Computed values

| compound | space group | case | functional | remark | result |
|---|---|---|---|---|---|
| alpha-alumina | No. 167 | substitutional tantalum on the aluminum site | DD-RSH-CAM | - | nearest-neighbour distance dNN of Ta (neighbour: O), charge -1 2.11 Å; Ta displacement from the ideal lattice site, charge state -1 0.03 Å; nearest-neighbour distance dNN of Ta (neighbour: O), charge -2 2.11 Å; Ta displacement from the ideal lattice site, charge state -2 0.17 Å; nearest-neighbour distance dNN of Ta (neighbour: O), charge -4 2.13 Å; Ta displacement from the ideal lattice site, charge state -4 0.41 Å |
| alpha-quartz germanium dioxide | - | tantalum interstitial | HSE06 | this charge state isn't settled | nearest-neighbour distance dNN of Ta (neighbour: O), charge +5 1.79 Å |
| beta-Ga2O3 | C2/m | interstitial Ta | DD-RSH-CAM | this charge state isn't settled | nearest-neighbour distance dNN of Ta (neighbour: O), charge +5 1.96 Å; nearest-neighbour distance dNN of Ta (neighbour: O), charge +3 1.88 Å |
| Si2ON2 | Cmc21 | Ta on Si's site | DD-RSH-CAM | this charge state isn't settled | nearest-neighbour distance dNN of Ta (neighbour: O), charge -2 1.79 Å; Ta displacement from the ideal lattice site, charge state -2 0.70 Å; nearest-neighbour distance dNN of Ta (neighbour: O), charge -4 1.94 Å; Ta displacement from the ideal lattice site, charge state -4 0.78 Å |